Computed values

r2SCAN+rVV10 shifted to the HSE06 gap gives ZnIn2Te2Se2 (C2) a n (E ∥ b, λ = 589 nm) of 3.14, a refractive index at 589 nm approximately along c* of 3.17 and a RI at 589 nm (vibration direction 7° from a) of 3.34.
r2SCAN shifted to the HSE06 gap predicts that Ba1 O4 Se1 (P2<sub>1</sub>/c) has a n (E ∥ b, λ = 589 nm) of 1.71, a n(589 nm, E ⊥ ab) of 1.72 and a n<sub>a</sub>(589 nm) of 1.74.
r2SCAN shifted to the HSE06 gap predicts that Li1 O2 Sc1 (I4<sub>1</sub>/amd) has an index of refraction at 589 nm for light polarized perpendicular to the c-axis of 1.93 and a n (E ∥ c, λ = 589 nm) of 1.94.
r2SCAN+rVV10 shifted to the HSE06 gap predicts that Ag1 K3 Np2 S6 (C2/m) has a n(589 nm, E ⊥ ab) of 2.26, a n (E ∥ b, λ = 589 nm) of 2.69 and a n<sub>a</sub>(589 nm) of 3.12.
r2SCAN+rVV10 shifted to the HSE06 gap gives Cd1 Cl4 Ga1 (P-1) a refractive index at 589 nm for light polarized at 13° to b of 1.86, a RI at 589 nm (vibration direction 18° from a) of 1.87 and a refractive index at 589 nm approximately along c* of 2.00.
r2SCAN+U+rVV10 shifted to the HSE06 gap predicts that Cl6 Mn1 Pb1 Sr1 (P-31c) has an index of refraction at 589 nm for light polarized perpendicular to the c-axis of 1.90 and a n (E ∥ c, λ = 589 nm) of 1.87.
r2SCAN+rVV10 shifted to the HSE06 gap predicts that Cl1 Cs2 I3 Pb1 (Immm) has a n<sub>a</sub>(589 nm) of 1.97, a n (E ∥ b, λ = 589 nm) of 2.38 and a n (E ∥ c, λ = 589 nm) of 2.09.
r2SCAN shifted to the HSE06 gap with spin–orbit coupling predicts that Ac1 Bi1 O8 V2 (I-4m2) has an index of refraction at 589 nm for light polarized perpendicular to the c-axis of 2.12 and a n (E ∥ c, λ = 589 nm) of 2.36.
r2SCAN shifted to the HSE06 gap predicts that F5 K1 Na2 Zn1 (Immm) has a n<sub>a</sub>(589 nm) of 1.40, a n (E ∥ b, λ = 589 nm) of 1.39 and a n (E ∥ c, λ = 589 nm) of 1.40.
r2SCAN shifted to the HSE06 gap predicts that Li8 Nb1 O6 (P-1) has a refractive index at 589 nm for light polarized at 54° to b of 1.87, a RI at 589 nm (vibration direction 32° from a) of 1.88 and a refractive index (589 nm, 44° from c) of 1.97.
r2SCAN shifted to the HSE06 gap predicts that Sr2HoNbO6 (P21/c) has a refractive index at 589 nm approximately along c* of 2.05, a n (E ∥ b, λ = 589 nm) of 2.05 and a RI at 589 nm (vibration direction 10° from a) of 2.06.
r2SCAN shifted to the HSE06 gap with spin–orbit coupling predicts that Al1 Bi2 Cs2 Na1 (Ibam) has a n<sub>a</sub>(589 nm) of 3.22, a n (E ∥ b, λ = 589 nm) of 3.12 and a n (E ∥ c, λ = 589 nm) of 3.56.
r2SCAN shifted to the HSE06 gap predicts that Li4TiO4 (Cmcm) has a n<sub>a</sub>(589 nm) of 1.83, a n (E ∥ b, λ = 589 nm) of 1.76 and a n (E ∥ c, λ = 589 nm) of 1.80.
r2SCAN+rVV10 shifted to the HSE06 gap gives Y2Se3 (C2/c) a n (E ∥ b, λ = 589 nm) of 2.78, a RI at 589 nm (vibration direction 6° from a) of 2.81 and a refractive index at 589 nm approximately along c* of 2.84.
r2SCAN+rVV10 shifted to the HSE06 gap predicts that C<sub>16</sub>H<sub>14</sub>N<sub>4</sub>O<sub>2</sub>S (P-1) has a RI at 589 nm (vibration direction 11° from a) of 1.59, a refractive index at 589 nm nearly normal to the ac plane of 1.97 and a refractive index (589 nm, 7° from c) of 2.14.
r2SCAN shifted to the HSE06 gap gives Ga1 O5 Os1 Sr1 (C2/c) a refractive index at 589 nm normal to the bc plane of 2.25, a n (E ∥ b, λ = 589 nm) of 2.29 and a n (E ∥ c, λ = 589 nm) of 3.20.
r2SCAN+U shifted to the HSE06 gap predicts that Al2 B1 Ca2 Fe1 H1 O16 Si4 (P-1) has a RI at 589 nm (vibration direction 35° from a) of 1.68, a refractive index (589 nm, 25° from c) of 1.69 and a refractive index at 589 nm for light polarized at 41° to b of 1.69.
r2SCAN shifted to the HSE06 gap predicts that Cu1 O8 W2 Y1 (P2/c) has a n (E ∥ b, λ = 589 nm) of 2.42, a RI at 589 nm (vibration direction 36° from a) of 2.71 and a refractive index (589 nm, 13° from c) of 2.96.
r2SCAN shifted to the HSE06 gap predicts that Fr2AsOF5 (I4mm) has an index of refraction at 589 nm for light polarized perpendicular to the c-axis of 1.52 and a n (E ∥ c, λ = 589 nm) of 1.53.
r2SCAN shifted to the HSE06 gap predicts that K2 O2 S1 Ti1 (C2/c) has a RI at 589 nm (vibration direction 8° from a) of 1.89, a refractive index at 589 nm approximately along c* of 2.00 and a n (E ∥ b, λ = 589 nm) of 2.13.
r2SCAN shifted to the HSE06 gap with spin–orbit coupling predicts that K2 O7 U2 (P2<sub>1</sub>/c) has a n (E ∥ b, λ = 589 nm) of 1.94, a n (λ = 589 nm, E nearly ⊥ bc) of 1.97 and a refractive index (589 nm, 5° from c) of 1.99.
r2SCAN+U shifted to the HSE06 gap gives Cl2 F2 Fe1 K2 (C2/m) a RI at 589 nm (vibration direction 15° from a) of 1.59, a refractive index (589 nm, 16° from c) of 1.63 and a n (E ∥ b, λ = 589 nm) of 1.65.
r2SCAN+U shifted to the HSE06 gap predicts that MgMn8Si10O30 (P1) has a refractive index (589 nm, 45° from c) of 1.76, a RI at 589 nm (vibration direction 40° from a) of 1.78 and a refractive index at 589 nm for light polarized at 29° to b of 1.85.
r2SCAN+U shifted to the HSE06 gap gives CoGe(BO3)2 (R-3) an index of refraction at 589 nm for light polarized perpendicular to the c-axis of 1.87 and a n (E ∥ c, λ = 589 nm) of 1.79.